{"compound": "manganese iron cobalt carbide Mn2FeCoC4", "space_group": "I-4, tetragonal", "system": "ε_[001] = -3.6%, uniaxial", "method": "PBEsol", "magnetic moment per atom [μB/atom]": 0.13}
{"compound": "MoPt3 intermetallic", "space_group": "Pm-3m, cubic", "system": "(001) in-plane biaxial strain of +1.5%", "method": "r2SCAN", "cell volume per atom [Å³ per atom]": 15.7}
{"compound": "VFe2Pd6 intermetallic", "space_group": "Fmmm, orthorhombic", "method": "r2SCAN", "remark": "doubtful", "cell volume per atom [Å³ per atom]": 14.3}
{"compound": "Pt4Se7Te", "space_group": "P3m1, trigonal", "method": "MACE-MPA-0 (machine-learned potential)", "remark": "doubtful: it includes the strain energy of another functional's geometry", "formation energy [eV atom⁻¹]": -0.36}
{"compound": "SbScSe3", "system": "isolated sheet, under an in-plane biaxial strain of +0.8%", "method": "LAK", "directionally averaged hole effective mass (harmonic mean) [m0]": 0.456, "strain energy [meV per atom]": 1.026, "mean in-plane 2D stress (positive = tensile) [N/m]": 0.830}
{"compound": "lanthanum scandium aluminum oxide LaScAl2O6", "space_group": "Imm2, orthorhombic", "system": "(001) in-plane biaxial strain of -0.8%", "method": "MACE-MPA-0 (machine-learned potential)", "strain energy [meV per atom]": 1.550, "average in-plane stress (tensile positive) [GPa]": -2.981}
{"compound": "iron nitride Fe3N2", "space_group": "I4/mmm, tetragonal", "system": "ferromagnetic (110) planes stacked antiferromagnetically", "method": "PBEsol+SOC", "magnetic moment per atom [μB/atom]": 0.00}
{"compound": "iron aluminum nitride Fe3AlN4", "space_group": "R3m, rhombohedral", "method": "MACE-MPA-0 (machine-learned potential)", "lowest Γ-point phonon frequency excluding acoustic modes (imaginary reported as negative) [1/cm]": 74.65}
{"compound": "V3Zn2", "space_group": "I4/mmm", "system": "+1.5% uniaxial strain along [110]", "method": "PBEsol", "N(E) within ~0.2 eV of EF [states/eV per atom]": 0.741, "strain energy [meV per atom]": -0.550, "axial stress under uniaxial loading (tensile positive) [GPa]": -1.101}
{"compound": "H2HfSe", "space_group": "R3m, rhombohedral", "method": "PBEsol", "elastic stiffness c33 [GPa]": 257.9, "elastic stiffness c44 [GPa]": 57.13, "Poisson's ratio νH in the Hill approximation": 0.227, "polycrystalline longitudinal elastic wave velocity vl [km s⁻¹]": 4.839, "isotropic aggregate VS [km s⁻¹]": 2.875, "Debye temperature (elastic) [K]": 418.6}
{"compound": "BaCa2FInO4", "space_group": "I4/mcm, tetragonal", "method": "r2SCAN", "electron effective mass [m0]": 0.48}
{"compound": "C7H5IO2", "space_group": "P2_1, monoclinic", "method": "r2SCAN+D3(BJ)", "electron effective mass [m0]": 4.07}
{"compound": "potassium lithium thallium arsenide KLiTlAs", "space_group": "R3m, rhombohedral", "system": "cell parameters taken from KLiTlSb", "method": "PET-OMAD-S (machine-learned potential)", "K0 [GPa]": 11}
{"compound": "tungsten molybdenum chromium carbide W2Mo2CrC5", "space_group": "Amm2, orthorhombic", "method": "PET-OMat-S (machine-learned potential)", "K0 [GPa]": 352}
{"compound": "LaPd4Al3", "space_group": "C2/m", "system": "+2% biaxial strain in the (0001) plane", "method": "PBEsol", "remark": "doubtful: it relaxed to a cell whose proportions differ from the given one's by over 8%", "computed Eg [eV]": 0.00}
{"compound": "cobalt germanide Co5Ge", "space_group": "P-3m1, trigonal", "system": "5 GPa", "method": "PBEsol", "cell volume per atom [Å³ per atom]": 10.6}
{"compound": "calcium bismuth sulfide Ca2Bi2S7", "space_group": "Imma, orthorhombic", "system": "cell parameters taken from Sr2Bi2S7", "method": "r2SCAN", "remark": "doubtful", "N(E) within ~0.4 eV of EF [states/eV per atom]": 0.228}
{"compound": "Cu2GeS2Te", "space_group": "Imm2", "method": "PBEsol", "shear modulus (VRH average) [GPa]": 31.31, "E_Hill [GPa]": 82.47, "Poisson's ratio νH in the Hill approximation": 0.317, "polycrystalline longitudinal elastic wave velocity vl [km s⁻¹]": 4.700, "isotropic aggregate VS [km s⁻¹]": 2.433, "Debye temperature (elastic) [K]": 296.4}
{"compound": "indium antimonide In2Sb7", "space_group": "P-31m, trigonal", "method": "MACE-MPA-0 (machine-learned potential)", "lowest Γ-point phonon frequency excluding acoustic modes (imaginary reported as negative) [1/cm]": -25.37}
{"compound": "VRhCoIr intermetallic", "space_group": "Pmmm, orthorhombic", "system": "(001) in-plane biaxial strain of -0.8%", "method": "PBEsol", "cell volume per atom [Å³ per atom]": 12.4}
{"compound": "C4H12CuN2O4", "space_group": "P2_1/c, monoclinic", "system": "0.5 GPa", "method": "DD-r2SCANH", "magnetic moment per atom [μB/atom]": 0.04}
{"compound": "Cl2INa", "space_group": "P6_3/mmc, hexagonal", "method": "HSE12", "computed direct band gap [eV]": 3.015, "directionally averaged hole effective mass (harmonic mean) [m0]": 1.328}
{"compound": "aluminum gallium selenide Al3GaSe6", "space_group": "Cm, monoclinic", "system": "(001) in-plane biaxial strain of -1.5%", "method": "HSE06", "computed direct band gap [eV]": 2.861, "directionally averaged hole effective mass (harmonic mean) [m0]": 0.489, "strain energy [meV per atom]": 2.826, "average in-plane stress (tensile positive) [GPa]": -1.028}
{"compound": "CrPb intermetallic", "space_group": "P2_1, monoclinic", "method": "PBEsol", "N(E) within ~0.2 eV of EF [states/eV per atom]": 0.591, "largest local magnetic moment (spin contribution) [μB]": 3.322}
{"compound": "SnCd5Se3TeS2", "space_group": "Cm", "system": "+1.5% shear strain between [010] and [100]", "method": "MACE-MPA-0 (machine-learned potential)", "strain energy [meV per atom]": 0.337, "τ [GPa]": 0.289}
{"compound": "Y2FeAu", "space_group": "P4/mmm", "system": "+1.5% biaxial strain in the (001) plane", "method": "PBEsol", "N(E) within ~0.2 eV of EF [states/eV per atom]": 1.081, "average Fermi velocity [10⁵ m/s]": 3.220, "degree of spin polarisation around EF [%]": -38.32, "largest local magnetic moment (spin contribution) [μB]": 1.709, "M_orb for the most magnetic atomic species [μB]": 0.060, "average in-plane stress (tensile positive) [GPa]": 1.248}
{"compound": "CH4N2Se", "space_group": "P2_12_12, orthorhombic", "method": "N12", "remark": "doubtful", "directionally averaged hole effective mass (harmonic mean) [m0]": 1.703}
{"compound": "Ni8PdAuSn2", "space_group": "P-1", "system": "at 7.5 GPa", "method": "SOGGA", "cell volume per atom [Å³ per atom]": 12.1}
{"compound": "nickel zinc oxide NiZn2O4", "space_group": "Imma, orthorhombic", "system": "(010) in-plane biaxial strain of -2.25%", "method": "HSE06", "remark": "doubtful", "computed Eg [eV]": 0.73}
{"compound": "TaRu2In intermetallic", "space_group": "Fm-3m, cubic", "system": "+6.75% [110]/[001] shear strain", "method": "OFR2", "remark": "doubtful: the average over energy may be far from the value at the Fermi level itself, and can even change the other way", "N(E) within ~0.2 eV of EF [states/eV per atom]": 0.119}
{"compound": "calcium tin oxide Ca3SnO5", "space_group": "I4/mcm, tetragonal", "method": "MVS", "directionally averaged hole effective mass (harmonic mean) [m0]": 2.014}
{"compound": "W2Cu intermetallic", "space_group": "P6_3/mmc, hexagonal", "system": "cell parameters taken from V2Cu", "method": "LDA", "computed Eg [eV]": 0.00}